Task: estimate the r2SCAN+rVV10 result for wurtzite GaN with La on 8.33% of the cation sites ((0001) film at 0% biaxial strain, one quasi-random Ga44La4N48 cell, single domain).
Answer: clamped-ion piezoelectric constant e33 -0.93 C/m², internal-strain part of the piezoelectric constant e33 1.85 C/m² and clamped-ion elastic constant C33 412 GPa

Q: What does r2SCAN+rVV10 give for polar orthorhombic (Pca21) HfO₂ with Sr on 3.12% of the cation sites and compensating vacancies on 1.56% of the O sites (film orientation (111), biaxial strain -1%, alloy model: one Hf₃₁SrO₆₃ SQS, domain state: single, tensor axes: 1 = long axis, 3 = P direction from the fluorite reference)?
A: The clamped-ion piezoelectric constant e33 is 0.58 C/m², the internal-strain part of the piezoelectric constant e33 is -2.15 C/m² and the clamped-ion elastic constant C33 is 451 GPa.

Task: estimate the r2SCAN+rVV10 result for nitrogen-doped polar orthorhombic ZrO₂ (space group Pca2_1), N on 6.25% of anion sites, compensating V_O on 3.12% of O sites (fully relaxed (zero stress), Zr₃₂O₅₈N₄ supercell, single ferroelectric domain, Voigt axes 1 ∥ long lattice vector and 3 ∥ P counted from fluorite) (remark: the polar phase is strongly distorted; a more distorted form of the stress-free polar phase is lower).
Answer: clamped-ion piezoelectric constant e33 0.55 C/m², internal-strain part of the piezoelectric constant e33 -0.95 C/m² and clamped-ion elastic constant C33 444 GPa

Task: estimate the r2SCAN+rVV10 result for wurtzite-type AlN with indium substituted on 16.7% of the cation sites ((0001) thin film under +3% biaxial strain, one quasirandom Al₄₀In₈N₄₈ supercell, monodomain state).
Answer: clamped-ion piezoelectric constant e33 -0.37 C/m², internal-strain part of the piezoelectric constant e33 2.31 C/m² and clamped-ion elastic constant C33 397 GPa

Task: estimate the r2SCAN+rVV10 result for polar orthorhombic (Pca21) Hf0.5Zr0.5O2 with Nb on 12.5% of the cation sites and compensating vacancies on 3.12% of the cation sites (stress-free, one quasi-random Zr14Hf13Nb4O64 cell, single domain, axis 1 the long one and 3 along the polarization as counted from fluorite).
Answer: clamped-ion piezoelectric constant e33 0.62 C/m², internal-strain part of the piezoelectric constant e33 -2.54 C/m² and clamped-ion elastic constant C33 431 GPa

Task: estimate the r2SCAN+rVV10 result for ferroelectric orthorhombic (Pca2_1) Hf₀.₅Zr₀.₅O₂ with 4.69% uncompensated oxygen vacancies (per O site) (zero stress, single Hf₁₆Zr₁₆O₆₁ SQS, single domain, axis 1 ∥ long axis, axis 3 ∥ P (fluorite reference)).
Answer: clamped-ion piezoelectric constant e33 0.65 C/m², internal-strain part of the piezoelectric constant e33 -2.67 C/m² and clamped-ion elastic constant C33 411 GPa

Task: estimate the r2SCAN+rVV10 result for wurtzite-type GaN with indium substituted on 16.7% of the cation sites ((0001) thin film under 0% biaxial strain, one quasirandom Ga₄₀In₈N₄₈ supercell, monodomain state).
Answer: clamped-ion piezoelectric constant e33 -0.86 C/m², internal-strain part of the piezoelectric constant e33 1.75 C/m² and clamped-ion elastic constant C33 433 GPa

Q: What does r2SCAN+rVV10 give for polar orthorhombic (Pca21) HfO₂ with Ba on 3.12% of the cation sites and compensating vacancies on 1.56% of the O sites (film orientation (001), biaxial strain +2%, alloy model: one Hf₃₁BaO₆₃ SQS, domain state: single, tensor axes: 1 = long axis, 3 = P direction from the fluorite reference)?
A: The clamped-ion piezoelectric constant e33 is 0.54 C/m², the internal-strain part of the piezoelectric constant e33 is -2.63 C/m² and the clamped-ion elastic constant C33 is 421 GPa.

Task: estimate the r2SCAN+rVV10 result for wurtzite GaN with Ca on 16.7% of the cation sites and Hf on 16.7% of the cation sites (stress-free, one quasi-random Ga32Ca8Hf8N48 cell, single domain).
Answer: clamped-ion piezoelectric constant e33 -0.79 C/m², internal-strain part of the piezoelectric constant e33 2.21 C/m² and clamped-ion elastic constant C33 357 GPa

Q: What does r2SCAN+rVV10 give for wurtzite-type Al₀.₇₅Sc₀.₂₅N with boron substituted on 8.33% of the cation sites ((0001) thin film under -3% biaxial strain, one quasirandom Al₃₂Sc₁₂B₄N₄₈ supercell, monodomain state)?
A: The clamped-ion piezoelectric constant e33 is -0.70 C/m², the internal-strain part of the piezoelectric constant e33 is 2.18 C/m² and the clamped-ion elastic constant C33 is 462 GPa.

Q: What does r2SCAN+rVV10 give for orthorhombic Pca2_1 Hf₀.₅Zr₀.₅O₂ with Y and Ce on 12.5% and 6.25% of the cation sites and compensating V_O on 3.12% of the O sites (zero stress, single Hf₁₃Zr₁₃Y₄Ce₂O₆₂ SQS, single domain, axis 1 ∥ long axis, axis 3 ∥ P (fluorite reference)) (remark: the polar phase is strongly distorted; a more distorted form of the stress-free polar phase is lower; functionals disagree widely)?
A: The clamped-ion piezoelectric constant e33 is 0.41 C/m² and the internal-strain part of the piezoelectric constant e33 is -0.99 C/m².

Q: What does r2SCAN+rVV10 give for polar orthorhombic (Pca21) ZrO2 with Ce on 6.25% of the cation sites ((001) film at +3% biaxial strain, one quasi-random Zr30Ce2O64 cell, single domain, axis 1 the long one and 3 along the polarization as counted from fluorite)?
A: The clamped-ion piezoelectric constant e33 is 0.58 C/m², the internal-strain part of the piezoelectric constant e33 is -3.24 C/m² and the clamped-ion elastic constant C33 is 388 GPa.

Task: estimate the r2SCAN+rVV10 result for Y,F-codoped polar orthorhombic ZrO₂ (Pca2₁) with Y on 6.25% of cation sites and F on 3.12% of anion sites (zero stress, single Zr₃₀Y₂O₆₂F₂ SQS, single domain, axis 1 ∥ long axis, axis 3 ∥ P (fluorite reference)).
Answer: clamped-ion piezoelectric constant e33 0.62 C/m², internal-strain part of the piezoelectric constant e33 -2.18 C/m² and clamped-ion elastic constant C33 412 GPa

Task: estimate the r2SCAN+rVV10 result for wurtzite GaN with Gd on 33.3% of the cation sites ((0001) film at +3% biaxial strain, one quasi-random Ga32Gd16N48 cell, single domain).
Answer: clamped-ion piezoelectric constant e33 -0.70 C/m², internal-strain part of the piezoelectric constant e33 2.71 C/m² and clamped-ion elastic constant C33 318 GPa

Q: What does r2SCAN+rVV10 give for wurtzite-type GaN with indium substituted on 8.33% of the cation sites ((0001) thin film under -2% biaxial strain, one quasirandom Ga₄₄In₄N₄₈ supercell, monodomain state)?
A: The clamped-ion piezoelectric constant e33 is -0.93 C/m², the internal-strain part of the piezoelectric constant e33 is 1.55 C/m² and the clamped-ion elastic constant C33 is 486 GPa.

Task: estimate the r2SCAN+rVV10 result for polar orthorhombic (Pca21) Hf0.5Zr0.5O2 with Y on 12.5% of the cation sites and compensating vacancies on 3.12% of the O sites (stress-free, one quasi-random Hf14Zr14Y4O62 cell, single domain, axis 1 the long one and 3 along the polarization as counted from fluorite) (remark: functionals disagree widely).
Answer: clamped-ion piezoelectric constant e33 0.50 C/m² and internal-strain part of the piezoelectric constant e33 -1.20 C/m²

Q: What does r2SCAN+rVV10 give for wurtzite-type AlN with magnesium substituted on 25% and silicon on 25% of the cation sites (0 GPa, Al₂₄Mg₁₂Si₁₂N₄₈ quasirandom supercell, single configuration, one polar domain)?
A: The clamped-ion piezoelectric constant e33 is -0.42 C/m², the internal-strain part of the piezoelectric constant e33 is 1.89 C/m² and the clamped-ion elastic constant C33 is 461 GPa.

Q: What does r2SCAN+rVV10 give for Hf-doped wurtzite Al₀.₇₅Sc₀.₂₅N with Hf on 6.25% of cation sites and charge-compensating vacancies on 2.08% of cation sites ((0001) thin film under -3% biaxial strain, one quasirandom Al₃₂Sc₁₂Hf₃N₄₈ supercell, monodomain state)?
A: The clamped-ion piezoelectric constant e33 is -0.61 C/m², the internal-strain part of the piezoelectric constant e33 is 2.48 C/m² and the clamped-ion elastic constant C33 is 423 GPa.

Task: estimate the r2SCAN+rVV10 result for polar orthorhombic (Pca21) ZrO2 with Ba on 3.12% of the cation sites and compensating vacancies on 1.56% of the O sites ((001) film at -3% biaxial strain, one quasi-random Zr31BaO63 cell, single domain, axis 1 the long one and 3 along the polarization as counted from fluorite) (remark: functionals disagree widely).
Answer: clamped-ion piezoelectric constant e33 0.65 C/m² and internal-strain part of the piezoelectric constant e33 -1.34 C/m²

Q: What does r2SCAN+rVV10 give for polar orthorhombic (Pca21) Hf₀.₅Zr₀.₅O₂ with Gd on 6.25% of the cation sites and compensating vacancies on 1.56% of the O sites (film orientation (001), biaxial strain +3%, alloy model: one Hf₁₅Zr₁₅Gd₂O₆₃ SQS, domain state: single, tensor axes: 1 = long axis, 3 = P direction from the fluorite reference)?
A: The clamped-ion piezoelectric constant e33 is 0.52 C/m², the internal-strain part of the piezoelectric constant e33 is -3.00 C/m² and the clamped-ion elastic constant C33 is 397 GPa.

Q: What does r2SCAN+rVV10 give for Lu- and Nb-codoped o-HfO₂ (Pca2₁), Lu at 3.12% and Nb at 3.12% of the cation sublattice (zero stress, single Hf₃₀LuNbO₆₄ SQS, single domain, axis 1 ∥ long axis, axis 3 ∥ P (fluorite reference))?
A: The clamped-ion piezoelectric constant e33 is 0.63 C/m², the internal-strain part of the piezoelectric constant e33 is -2.02 C/m² and the clamped-ion elastic constant C33 is 452 GPa.

Task: estimate the r2SCAN+rVV10 result for orthorhombic Pca2_1 HfO₂ with La and Al on 3.12% and 3.12% of the cation sites and compensating V_O on 1.56% of the O sites (zero stress, single Hf₃₀LaAlO₆₃ SQS, single domain, axis 1 ∥ long axis, axis 3 ∥ P (fluorite reference)).
Answer: clamped-ion piezoelectric constant e33 0.53 C/m², internal-strain part of the piezoelectric constant e33 -2.12 C/m² and clamped-ion elastic constant C33 436 GPa

Task: estimate the r2SCAN+rVV10 result for wurtzite-type Zn₀.₆₇Mg₀.₃₃O with strontium substituted on 8.33% of the cation sites (0 GPa, Zn₂₈Mg₁₆Sr₄O₄₈ quasirandom supercell, single configuration, one polar domain).
Answer: clamped-ion piezoelectric constant e33 -0.45 C/m², internal-strain part of the piezoelectric constant e33 2.01 C/m² and clamped-ion elastic constant C33 269 GPa

Task: estimate the r2SCAN+rVV10 result for polar orthorhombic (Pca21) ZrO2 with Y on 6.25% of the cation sites and compensating vacancies on 1.56% of the O sites, with the dopants filling adjacent cation planes in turn, normal to the polar phase's c axis (stress-free, Zr30Y2O63 cell, single domain, axis 1 the long one and 3 along the polarization as counted from fluorite).
Answer: clamped-ion piezoelectric constant e33 0.58 C/m², internal-strain part of the piezoelectric constant e33 -1.42 C/m² and clamped-ion elastic constant C33 429 GPa

Task: estimate the r2SCAN+rVV10 result for orthorhombic Pca2_1 Hf₀.₅Zr₀.₅O₂ with Al and Ce on 12.5% and 6.25% of the cation sites and compensating V_O on 3.12% of the O sites (zero stress, single Hf₁₃Zr₁₃Al₄Ce₂O₆₂ SQS, single domain, axis 1 ∥ long axis, axis 3 ∥ P (fluorite reference)).
Answer: clamped-ion piezoelectric constant e33 0.50 C/m², internal-strain part of the piezoelectric constant e33 -2.61 C/m² and clamped-ion elastic constant C33 429 GPa

Q: What does r2SCAN+rVV10 give for wurtzite AlN with Fe on 4.17% of the cation sites (stress-free, one quasi-random Al46Fe2N48 cell, single domain)?
A: The clamped-ion piezoelectric constant e33 is -0.48 C/m², the internal-strain part of the piezoelectric constant e33 is 1.95 C/m² and the clamped-ion elastic constant C33 is 468 GPa.

Q: What does r2SCAN+rVV10 give for wurtzite-type Al₀.₆₇Sc₀.₃₃N with lanthanum substituted on 16.7% of the cation sites ((0001) thin film under -3% biaxial strain, one quasirandom Al₂₄Sc₁₆La₈N₄₈ supercell, monodomain state)?
A: The clamped-ion piezoelectric constant e33 is -0.76 C/m², the internal-strain part of the piezoelectric constant e33 is 2.39 C/m² and the clamped-ion elastic constant C33 is 348 GPa.

Q: What does r2SCAN+rVV10 give for wurtzite GaN with Zn on 8.33% of the cation sites and Hf on 8.33% of the cation sites (stress-free, one quasi-random Ga40Zn4Hf4N48 cell, single domain)?
A: The clamped-ion piezoelectric constant e33 is -0.90 C/m², the internal-strain part of the piezoelectric constant e33 is 2.09 C/m² and the clamped-ion elastic constant C33 is 431 GPa.

Task: estimate the r2SCAN+rVV10 result for polar orthorhombic (Pca21) Hf0.5Zr0.5O2 with Er on 6.25% of the cation sites and compensating vacancies on 1.56% of the O sites (stress-free, one quasi-random Hf15Zr15Er2O63 cell, single domain, axis 1 the long one and 3 along the polarization as counted from fluorite).
Answer: clamped-ion piezoelectric constant e33 0.60 C/m², internal-strain part of the piezoelectric constant e33 -2.01 C/m² and clamped-ion elastic constant C33 430 GPa

Q: What does r2SCAN+rVV10 give for Ti-substituted Pca2₁ HfO₂, 6.25% of cation sites (film orientation (111), biaxial strain -3%, alloy model: one Hf₃₀Ti₂O₆₄ SQS, domain state: single, tensor axes: 1 = long axis, 3 = P direction from the fluorite reference)?
A: The clamped-ion piezoelectric constant e33 is 0.64 C/m², the internal-strain part of the piezoelectric constant e33 is -2.69 C/m² and the clamped-ion elastic constant C33 is 488 GPa.

Q: What does r2SCAN+rVV10 give for ferroelectric orthorhombic (Pca2_1) HfO₂ with 4.69% uncompensated oxygen vacancies (per O site) (fully relaxed (zero stress), Hf₃₂O₆₁ supercell, single ferroelectric domain, Voigt axes 1 ∥ long lattice vector and 3 ∥ P counted from fluorite)?
A: The clamped-ion piezoelectric constant e33 is 0.62 C/m², the internal-strain part of the piezoelectric constant e33 is -2.42 C/m² and the clamped-ion elastic constant C33 is 429 GPa.

Q: What does r2SCAN+rVV10 give for Mg- and Mo-codoped o-ZrO₂ (Pca2₁), Mg at 3.12% and Mo at 3.12% of the cation sublattice (zero stress, single Zr₃₀MgMoO₆₄ SQS, single domain, axis 1 ∥ long axis, axis 3 ∥ P (fluorite reference))?
A: The clamped-ion piezoelectric constant e33 is 0.65 C/m², the internal-strain part of the piezoelectric constant e33 is -2.55 C/m² and the clamped-ion elastic constant C33 is 424 GPa.